Computed values

## NdCoGa (Pnma)
r2SCAN results
density of states at the Fermi level: 0.53 per eV per atom

## monoclinic AsLa$_6$P$_3$Se$_2$ (C2/m)
r2SCAN+rVV10 results
density of states at the Fermi level: 0.32 per eV per atom

## monoclinic MnNaNiTe$_3$ (P2$_1$/m)
r2SCAN results
density of states at the Fermi level: 0.42 per eV per atom

## monoclinic CuRh$_5$ (Cm)
r2SCAN results
density of states at the Fermi level: 1.40 per eV per atom

## orthorhombic FeKSe$_3$U (Cmcm)
r2SCAN+rVV10 results
density of states at the Fermi level: 0.33 per eV per atom

## monoclinic As$_2$La$_6$SbTe$_3$ (C2/m)
r2SCAN+rVV10 results
density of states at the Fermi level: 0.42 per eV per atom

## rhombohedral As$_2$CaZr (R$\bar{3}$m)
r2SCAN results
density of states at the Fermi level: 0.12 per eV per atom

## orthorhombic CoY$_2$ (Pnma)
r2SCAN results
density of states at the Fermi level: 1.07 per eV per atom

## tetragonal In$_2$PdRh$_2$Sc$_5$ (P4/mbm)
r2SCAN results
density of states at the Fermi level: 0.64 per eV per atom

## tetragonal Cu$_5$TaZn$_4$ (P4/mmm)
r2SCAN results
density of states at the Fermi level: 0.35 per eV per atom

## triclinic Ru$_2$Y$_{13}$ (P$\bar{1}$)
r2SCAN results
density of states at the Fermi level: 0.90 per eV per atom

## TiRhIr6 (Fm-3m)
r2SCAN results
density of states at the Fermi level: 0.67 per eV per atom

## orthorhombic GePPt$_6$Sr$_2$ (Pmmn)
r2SCAN results
density of states at the Fermi level: 0.43 per eV per atom

## orthorhombic In$_3$La$_3$Mg$_2$ (Immm)
r2SCAN results
density of states at the Fermi level: 0.52 per eV per atom

## monoclinic Pa$_2$PuRb$_2$Se$_6$ (C2/m)
r2SCAN+rVV10 results
density of states at the Fermi level: 0.37 per eV per atom

## orthorhombic Ag$_4$Au$_4$Ca$_3$ (Immm)
r2SCAN results
density of states at the Fermi level: 0.33 per eV per atom

## tetragonal ordered Ti$_2$Ga$_{0.5}$Al$_{0.5}$ (P4/mmm)
r2SCAN results
density of states at the Fermi level: 0.55 per eV per atom

## Eu4MgTi3O12 (P-1)
r2SCAN results
density of states at the Fermi level: 1.01 per eV per atom

## monoclinic AuGa$_2$La$_8$ (C2/m)
r2SCAN results
density of states at the Fermi level: 0.86 per eV per atom

## Ba2Mg2GeSi (P4mm)
r2SCAN results
density of states at the Fermi level: 0.081 per eV per atom

## orthorhombic Ir$_3$Ti$_4$V (Pmmm)
r2SCAN results
density of states at the Fermi level: 0.52 per eV per atom

## tetragonal Mn$_2$Pd$_3$ (I4/mmm)
r2SCAN results
density of states at the Fermi level: 0.28 per eV per atom

## La2Ge (Pnma)
r2SCAN results
density of states at the Fermi level: 0.67 per eV per atom

## monoclinic AgGa$_2$In (C2/m)
r2SCAN results
density of states at the Fermi level: 0.32 per eV per atom

## Ti3Rh4In (Pmma)
r2SCAN results
density of states at the Fermi level: 0.82 per eV per atom

## cubic MoPdTi$_2$ (Fm$\bar{3}$m)
r2SCAN results
density of states at the Fermi level: 0.43 per eV per atom

## hexagonal In$_3$IrMg$_3$Pt$_2$ (P$\bar{6}$2m)
r2SCAN results
density of states at the Fermi level: 0.34 per eV per atom

## orthorhombic CoGa$_4$Zn (Ibam)
r2SCAN results
density of states at the Fermi level: 0.23 per eV per atom

## orthorhombic Hf$_6$InZr (Amm2)
r2SCAN results
density of states at the Fermi level: 0.81 per eV per atom

## orthorhombic K$_2$PdSe$_4$V (Fddd)
r2SCAN+rVV10 results
density of states at the Fermi level: 0.54 per eV per atom

## hexagonal ordered Ti$_3$In$_{0.5}$Al$_{0.5}$ (P$\bar{6}$m2)
r2SCAN results
density of states at the Fermi level: 0.42 per eV per atom

## cubic HfIr$_2$Zn (Fm$\bar{3}$m)
r2SCAN results
density of states at the Fermi level: 0.075 per eV per atom